Computed values

tetragonal BaYCu2O5 [P4/mmm], -0.75% biaxial strain in the (001) plane | r2SCAN | volume per atom 12.2 Å³ per atom
rhombohedral Sn3Si4C3Ge4 [R3m] | rVV10 | volume per atom 19.2 Å³ per atom
trigonal SnO2 [P3121] | LDA (remark: doubtful) | nearest-neighbor distance averaged over all atoms 1.947 Å | average distance from the Sn site to its 4 nearest neighbors 1.956 Å
rhombohedral TaNb2N3 [R32], -2% biaxial strain in the (0001) plane | PBEsol (remark: without LO-TO splitting) | maximum zone-center phonon frequency (no LO-TO splitting) 606 cm^-1
monoclinic Zr2V2WRe [C2/m], +4.5% shear strain between [010] and [100] | PBEsol | nearest-neighbor distance averaged over all atoms 2.720 Å | shortest V–neighbor distance in the first coordination shell 2.547 Å | longest V–X distance (X = first-shell neighbor) 2.649 Å
tetragonal Ta2W2Mo [I4mm], +1% biaxial strain in the (001) plane | BLYP | DOS within ~0.2 eV of EF 0.536 states/eV per atom
cubic Laves phase LaAl2 [Fd-3m] | AM05 (remark: doubtful: it includes the strain energy of another functional's geometry) | ΔEf -0.50 eV/atom [observed: formation enthalpy -151 kJ/mol (cubic, 298 K)]
trigonal H2CdO2 [P-3m1], +0.5% biaxial strain in the (0001) plane | r2SCAN+D3(BJ) | unit-cell parameter a 3.529 Å | lattice constant c 4.545 Å | mass density 4.960 g/cm^3 | nearest-neighbor distance averaged over all atoms 1.237 Å | shortest H–neighbor distance in the first coordination shell 0.968 Å | longest H–X distance (X = first-shell neighbor) 0.968 Å [observed: unstrained H2CdO2 (CdI2 type, P-3m1): a = 3.48, c = 4.67 Å; unstrained H2CdO2 (trigonal, P-3m1): density 4790 kg/m³ (288 K)]
orthorhombic-I ZrO2 | SevenNet-0 (machine-learned potential) | ΔEf -3.37 eV/atom [observed: ZrO2 (phase not stated): formation enthalpy -1100.8 kJ/mol, or -3.803 eV/atom (298 K)]
tetragonal Ca2NiIn2O6 [I4/mmm] | PBE+U | highest spin moment of any atom 1.580 μ_B
tetragonal Ba2ZrSnO6 [P4/mmm], -0.5% uniaxial strain along [100] | r2SCAN (remark: doubtful) | reciprocal of the direction-averaged inverse hole effective mass 1.413 m₀
Sn2NBr, atomically thin sheet | HSE06 | E_vac − E_CBM 4.63 eV